compound & case & theory & remark & integrated spin magnetization in the atom's Voronoi volume [electrons] \\
\hline
silicon (Si) & substitutional Zn paired with H in an interstitial position, charge 0, spin 1/2, about C1 symmetry, nucleus: Si with 4 Si at 2.35 to 2.36 Å, 3.76 Å from the atom with the most spin & DD-PBE0 on HSE06 geometries & probably depends on the cell's size & 0.022 \\